First-principles data

We ran MS2 on SrCd2Sb2 [P-3m1] (on the lattice of SrCd2As2) and found that its calculated smallest direct gap is 0.692 eV. When tetragonal CdBe₂HgTe₄ (cadmium beryllium mercury telluride) [I4̄2m] is calculated with DFT (PBEsol), the calculated smallest direct gap is 1.149 eV.